A surface Ti atom (bonded to 5 N, and to N of the adsorbate; level with the adsorbate-free surface's top heavy atom; one of 2 alike) beside the adsorbed product of the step SiH(NMe2)3 → SiH(NMe2)2* + NMe2* on clean TiN(100) (adsorbed at an areal density of 0.86/nm²) was studied in r2SCAN on r2SCAN+rVV10 geometries (remark: the program warned about the relaxation's electronic state; the product may have lower forms), where its ground-state Bader charge of Ti equals 1.90 e, its q_Bader(Ti) with the core hole (hole charge included) equals 1.52 e and its spread of initial-state Ti 2p3/2 binding-energy shifts over like sites (maximum minus minimum) equals 0.12 eV.

Within r2SCAN on r2SCAN+rVV10 geometries, a surface Ti atom (bonded to H and 8 Si, and to C and Zn of the adsorbate; 0.1 Å above the adsorbate-free surface's top heavy atom; one of 2 alike) beside intact adsorbed ZnMe2 on bare C54-TiSi2(001) (coverage 0.64 per nm²) (remark: the thin slab distorts; the surface is metastable, as it has a lower form) is found to have a ground-state Bader charge of Ti of 1.32 e and a q_Bader(Ti) with the core hole (hole charge included) of 0.92 e.